r2SCAN+U run on Mn₂Fe₃VP₆O₂₄ in R3, no. 146 finished: number of electrons in occupied 3d states per Mn atom = 5.1, occupied Mn 3d band center relative to the valence band maximum = -2.12 eV, number of electrons in occupied 3d states per Fe atom = 5.6, occupied Fe 3d band center relative to the valence band maximum = -6.18 eV, number of electrons in occupied 3d states per V atom = 2.8, occupied V 3d band center relative to the valence band maximum = -5.01 eV
r2SCAN+rVV10 run on C₂₆H₁₈Cl₂N₂Pd in P-1, no. 2 finished: number of electrons in occupied 2p states per N atom = 3.5, occupied N 2p band center relative to the valence band maximum = -5.33 eV, number of electrons in occupied 1s states per H atom = 0.7, occupied H 1s band center relative to the valence band maximum = -5.96 eV, number of electrons in occupied 4d states per Pd atom = 8.7, occupied Pd 4d band center relative to the valence band maximum = -1.68 eV
DFT-r2SCAN run on Mg4Pd2Au3 in C2/m finished: number of electrons in occupied 4d states per Pd atom = 9.6, Pd 4d-band center vs. EF (occupied states) = -2.95 eV, number of electrons in occupied 5d states per Au atom = 9.8, Au 5d-band center vs. EF (occupied states) = -5.02 eV
r2SCAN+rVV10 run on C34H30N2NiO12 in P-1 finished: number of electrons in occupied 2p states per N atom = 3.6, occupied N 2p band center relative to the valence band maximum = -5.00 eV, number of electrons in occupied 1s states per H atom = 0.6, occupied H 1s band center relative to the valence band maximum = -6.57 eV, number of electrons in occupied 3d states per Ni atom = 8.3, occupied Ni 3d band center relative to the valence band maximum = -1.38 eV
r2SCAN+U run on CeAl2AmO6 in Imm2 finished: number of electrons in occupied 5d states per Ce atom = 1.2, Ce 5d-band center vs. EF (occupied states) = -4.86 eV, number of electrons in occupied 4f states per Ce atom = 1.1, Ce 4f-band center vs. EF (occupied states) = -0.52 eV, number of electrons in occupied 3p states per Al atom = 0.6, Al 3p-band center vs. EF (occupied states) = -6.14 eV
DFT-r2SCAN run on Cu₃Ca₂Si₂ in C2/m, no. 12 finished: number of electrons in occupied 3d states per Cu atom = 9.7, Cu 3d-band center vs. EF (occupied states) = -3.62 eV, number of electrons in occupied 3p states per Si atom = 3.7, Si 3p-band center vs. EF (occupied states) = -3.25 eV
r2SCAN+rVV10 run on stibioclaudetite (SbAsO₃) in P2₁/c, no. 14 finished: number of electrons in occupied 5s states per Sb atom = 1.6, occupied Sb 5s band center relative to the valence band maximum = -5.73 eV, number of electrons in occupied 5p states per Sb atom = 1.5, occupied Sb 5p band center relative to the valence band maximum = -3.31 eV, number of electrons in occupied 4s states per As atom = 1.3, occupied As 4s band center relative to the valence band maximum = -6.84 eV
DFT-r2SCAN run on BiPtPd₂ in P4/mmm, no. 123 finished: number of electrons in occupied 4d states per Pd atom = 9.3, Pd 4d-band center vs. EF (occupied states) = -2.95 eV, number of electrons in occupied 5d states per Pt atom = 9.1, Pt 5d-band center vs. EF (occupied states) = -3.12 eV, number of electrons in occupied 6s states per Bi atom = 1.8, Bi 6s-band center vs. EF (occupied states) = -11.48 eV
DFT-r2SCAN run on EuCu2Sb2 in P4/nmm finished: number of electrons in occupied 5d states per Eu atom = 1.7, number of electrons in occupied 4f states per Eu atom = 6.9, Eu 4f-band center vs. EF (occupied states) = -0.40 eV, number of electrons in occupied 3d states per Cu atom = 9.8, Cu 3d-band center vs. EF (occupied states) = -3.34 eV, number of electrons in occupied 5s states per Sb atom = 1.6
DFT-r2SCAN run on SnZnAg₆ in Amm2, no. 38 finished: number of electrons in occupied 5p states per Sn atom = 3.4, Sn 5p-band center vs. EF (occupied states) = -3.52 eV
DFT-r2SCAN run on YSc3(BO3)4 in P-1 finished: number of electrons in occupied 4d states per Y atom = 1.1, occupied Y 4d band center relative to the valence band maximum = -3.13 eV, number of electrons in occupied 3d states per Sc atom = 1.1, occupied Sc 3d band center relative to the valence band maximum = -2.94 eV, number of electrons in occupied 2p states per B atom = 1.0, occupied B 2p band center relative to the valence band maximum = -4.31 eV
r2SCAN+rVV10 run on GaTl₅Cl₆ in C2/m, no. 12 finished: number of electrons in occupied 3p states per Cl atom = 5.4, occupied Cl 3p band center relative to the valence band maximum = -2.56 eV
DFT-r2SCAN run on Ba5Ca2Ta3O15 in I4/m finished: number of electrons in occupied 5p states per Ba atom = 5.9, Ba 5p-band center vs. EF (occupied states) = -10.60 eV, number of electrons in occupied 5d states per Ta atom = 2.4, Ta 5d-band center vs. EF (occupied states) = -3.12 eV, number of electrons in occupied 2p states per O atom = 5.1, O 2p-band center vs. EF (occupied states) = -1.71 eV
DFT-r2SCAN run on AlHf₄N₂ in Cmcm, no. 63 finished: number of electrons in occupied 5d states per Hf atom = 2.8, Hf 5d-band center vs. EF (occupied states) = -2.94 eV, number of electrons in occupied 3p states per Al atom = 2.4, Al 3p-band center vs. EF (occupied states) = -2.77 eV, number of electrons in occupied 2p states per N atom = 4.1, N 2p-band center vs. EF (occupied states) = -5.43 eV
DFT-r2SCAN run on Pd₄LaBa₅ in C2/m, no. 12 finished: number of electrons in occupied 5p states per Ba atom = 6.0, Ba 5p-band center vs. EF (occupied states) = -14.22 eV, number of electrons in occupied 5d states per La atom = 2.0, La 5d-band center vs. EF (occupied states) = -2.20 eV, number of electrons in occupied 4f states per La atom = 0.2, La 4f-band center vs. EF (occupied states) = -2.26 eV
DFT-r2SCAN run on Ni2VS4 in Imma finished: number of electrons in occupied 3d states per Ni atom = 8.6, Ni 3d-band center vs. EF (occupied states) = -2.49 eV, number of electrons in occupied 3d states per V atom = 3.7, V 3d-band center vs. EF (occupied states) = -2.30 eV, number of electrons in occupied 3p states per S atom = 4.6, S 3p-band center vs. EF (occupied states) = -3.95 eV
r2SCAN+U run on hexagonal NiRbF₃ in P6₃/mmc, no. 194 finished: number of electrons in occupied 4p states per Rb atom = 6.0, occupied Rb 4p band center relative to the valence band maximum = -7.57 eV, number of electrons in occupied 3d states per Ni atom = 8.2, occupied Ni 3d band center relative to the valence band maximum = -1.59 eV, number of electrons in occupied 2p states per F atom = 5.8, occupied F 2p band center relative to the valence band maximum = -2.42 eV
DFT-r2SCAN run on Tl2TaF7 in C2/c finished: number of electrons in occupied 6s states per Tl atom = 1.9, occupied Tl 6s band center relative to the valence band maximum = -1.43 eV, number of electrons in occupied 6p states per Tl atom = 0.4, occupied Tl 6p band center relative to the valence band maximum = -3.08 eV, number of electrons in occupied 5d states per Ta atom = 2.0, occupied Ta 5d band center relative to the valence band maximum = -4.65 eV
DFT-r2SCAN run on AlGa₂La₂ in P4/mbm, no. 127 finished: number of electrons in occupied 5d states per La atom = 2.1, La 5d-band center vs. EF (occupied states) = -1.75 eV, number of electrons in occupied 4f states per La atom = 0.1, La 4f-band center vs. EF (occupied states) = -1.08 eV, number of electrons in occupied 4s states per Ga atom = 1.1, Ga 4s-band center vs. EF (occupied states) = -6.00 eV
r2SCAN+rVV10 run on UTl₈Se₆ in R-3, no. 148 finished: number of electrons in occupied 4p states per Se atom = 4.4, occupied Se 4p band center relative to the valence band maximum = -2.40 eV
DFT-r2SCAN run on TiFeAs in Pnma finished: number of electrons in occupied 3d states per Ti atom = 3.1, Ti 3d-band center vs. EF (occupied states) = -2.26 eV, number of electrons in occupied 3d states per Fe atom = 6.8, Fe 3d-band center vs. EF (occupied states) = -2.93 eV, number of electrons in occupied 4s states per As atom = 1.5, As 4s-band center vs. EF (occupied states) = -12.82 eV
DFT-r2SCAN run on Sr2CaTeO6 in R-3 finished: number of electrons in occupied 5s states per Te atom = 0.6, occupied Te 5s band center relative to the valence band maximum = -8.52 eV, number of electrons in occupied 5p states per Te atom = 1.2, occupied Te 5p band center relative to the valence band maximum = -4.65 eV, number of electrons in occupied 2p states per O atom = 5.2, occupied O 2p band center relative to the valence band maximum = -1.71 eV
DFT-r2SCAN run on Al₂PdIr in Fm-3m, no. 225 finished: number of electrons in occupied 5d states per Ir atom = 8.3, Ir 5d-band center vs. EF (occupied states) = -3.49 eV, number of electrons in occupied 4d states per Pd atom = 9.3, Pd 4d-band center vs. EF (occupied states) = -4.40 eV, number of electrons in occupied 3p states per Al atom = 2.1, Al 3p-band center vs. EF (occupied states) = -5.03 eV
r2SCAN+rVV10 run on Ba2As2Te5 in P21 finished: number of electrons in occupied 5s states per Te atom = 1.9, occupied Te 5s band center relative to the valence band maximum = -10.50 eV, number of electrons in occupied 5p states per Te atom = 4.6, occupied Te 5p band center relative to the valence band maximum = -2.04 eV
DFT-r2SCAN run on Cu₂Ni₅La₄ in P2/m, no. 10 finished: number of electrons in occupied 3d states per Cu atom = 9.7, Cu 3d-band center vs. EF (occupied states) = -3.17 eV
DFT-r2SCAN run on Ga₅Ag₇La in Imm2, no. 44 finished: number of electrons in occupied 5d states per La atom = 2.4, La 5d-band center vs. EF (occupied states) = -2.38 eV, number of electrons in occupied 4f states per La atom = 0.1, La 4f-band center vs. EF (occupied states) = -2.21 eV, number of electrons in occupied 4d states per Ag atom = 9.8, Ag 4d-band center vs. EF (occupied states) = -5.28 eV
DFT-r2SCAN run on Sc₅Sb₂Te₂ in Cmce, no. 64 finished: number of electrons in occupied 5s states per Te atom = 1.7, Te 5s-band center vs. EF (occupied states) = -12.73 eV, number of electrons in occupied 5p states per Te atom = 4.6, Te 5p-band center vs. EF (occupied states) = -4.42 eV
DFT-r2SCAN run on Pd₂IrV in Amm2, no. 38 finished: number of electrons in occupied 3d states per V atom = 3.7, V 3d-band center vs. EF (occupied states) = -2.28 eV, number of electrons in occupied 5d states per Ir atom = 7.9, Ir 5d-band center vs. EF (occupied states) = -3.24 eV, number of electrons in occupied 4d states per Pd atom = 9.2, Pd 4d-band center vs. EF (occupied states) = -3.60 eV
DFT-r2SCAN run on Sn₄Cu₄Y₃ in Immm, no. 71 finished: number of electrons in occupied 4d states per Y atom = 2.2, Y 4d-band center vs. EF (occupied states) = -2.35 eV, number of electrons in occupied 3d states per Cu atom = 9.7, Cu 3d-band center vs. EF (occupied states) = -3.17 eV, number of electrons in occupied 5s states per Sn atom = 1.4, Sn 5s-band center vs. EF (occupied states) = -7.92 eV
DFT-r2SCAN run on Al₂Pt₂La in I4/mmm, no. 139 finished: number of electrons in occupied 3p states per Al atom = 2.1, Al 3p-band center vs. EF (occupied states) = -3.68 eV
DFT-r2SCAN run on InZrHf₂ in P4/mmm, no. 123 finished: number of electrons in occupied 5p states per In atom = 2.5, In 5p-band center vs. EF (occupied states) = -2.61 eV
DFT-r2SCAN run on ZrCu5 in P6/mmm finished: number of electrons in occupied 4d states per Zr atom = 3.2, Zr 4d-band center vs. EF (occupied states) = -2.37 eV, number of electrons in occupied 3d states per Cu atom = 9.7, Cu 3d-band center vs. EF (occupied states) = -3.29 eV